crystal; space group; case; functional; remark; result
cubic diamond (carbon); -; vanadium substitutional, μ_tot(q = +1) = 0 μB, μ_tot(q = 0) = 1 μB; r²SCAN; such values missed their lab check; emission bandwidth at 0 K for electron capture by a center of charge +1 0.18 eV
ordered Hf0.5Zr0.5O2; Pc; Sb_Hf, μ_tot(q = 0) = 1 μB, μ_tot(q = -1) = 0 μB; r²SCAN; "one charge is never the lowest (negative U); the host also self-traps holes; such values missed their lab check"; luminescence band width at 0 K for capture of a hole by the defect with charge -1 0.52 eV
β-gallium(III) oxide; C2/m; Sr_Ga, Ga site surrounded by 6 O atoms averaging 2.00 Å away, m_tot(q = 0) = 1 μB, m_tot(q = -1) = 0 μB; HISS; "the same atoms are lower as another defect; such values missed their lab check"; emission bandwidth at 0 K for electron capture by a center of charge 0 0.59 eV
wurtzite AlN; P63mc; K on Al's site, net spin 0 μB at charge +2 and 1 μB at charge +1; DD-r2SCAN; "the spin is unsure; may be a broken-symmetry spin state; such values missed their lab check"; emission bandwidth at 0 K for electron capture by a center of charge +2 0.56 eV
zinc-blende GaP; F-43m; interstitial H, net spin 0 μB at charge +1 and 1 μB at charge 0, in a metastable form at charge +1; HSE06; "one charge is never the lowest (negative U); such values missed their lab check"; "emission bandwidth at 0 K for electron capture by a center of charge +1 0.19 eV; luminescence band width at 0 K for capture of a hole by the defect with charge 0 0.19 eV"
hexagonal La2O3; P-3m1; C on O's site, net spin 2 μB at charge 0 and 1 μB at charge -1; HSE06; such values missed their lab check; emission bandwidth at 0 K for electron capture by a center of charge 0 0.41 eV
alpha-aluminum oxide; R-3c; C_O, total magnetic moment 1 μB for q = -1 and 0 μB for q = -2, metastable configuration at q = -2; DD-r2SCAN; such values missed their lab check; "emission bandwidth at 0 K for electron capture by a center of charge -1 0.77 eV; luminescence band width at 0 K for capture of a hole by the defect with charge -2 0.79 eV"
monoclinic hafnia; P21/c; V_O–Sc_Hf complex, O site, CN = 3 (Hf), d_avg = 2.08 Å, M = 0 μB (q = +1), 1 μB (q = 0), metastable at q = 0; DD-r2SCAN; such values missed their lab check; emission bandwidth at 0 K for electron capture by a center of charge +1 0.52 eV
wurtzite gallium(III) nitride; -; N_i–In_Ga complex, total magnetic moment 2 μB for q = +1 and 1 μB for q = 0, metastable configuration at q = 0; HISS; "the pair isn't bound at some charges; such values missed their lab check"; "emission bandwidth at 0 K for electron capture by a center of charge +1 0.33 eV; luminescence band width at 0 K for capture of a hole by the defect with charge 0 0.50 eV"
4H-SiC; P63mc; C on Si's site next to interstitial F, on the hexagonal site of Si, net spin 1 μB at charge 0 and 0 μB at charge -1, in a metastable form at charge -1; HISS; "one charge is never the lowest (negative U); the pair isn't bound at some charges; such values missed their lab check"; luminescence band width at 0 K for capture of a hole by the defect with charge -1 0.58 eV
diamond cubic Si; Fd-3m; Zn on Si's site next to interstitial Cu, net spin 2 μB at charge +1 and 1 μB at charge 0; HISS; "the spin is unsure; such values missed their lab check"; emission bandwidth at 0 K for electron capture by a center of charge +1 0.14 eV
baddeleyite (zirconium dioxide); -; Mn_Zr, μ_tot(q = +2) = 1 μB, μ_tot(q = +1) = 2 μB; DD-r2SCAN; "the spin is unsure; may be a broken-symmetry spin state; such values missed their lab check"; emission bandwidth at 0 K for electron capture by a center of charge +2 0.46 eV
zinc-blende Si0.5Ge0.5; F-43m; H_i–V_Si complex, atomically ordered alloy, net magnetization 1 μB/cell (q = 0), 2 μB/cell (q = -1); r²SCAN; "the spin is unsure; such values missed their lab check"; "emission bandwidth at 0 K for electron capture by a center of charge 0 0.07 eV; luminescence band width at 0 K for capture of a hole by the defect with charge -1 0.03 eV"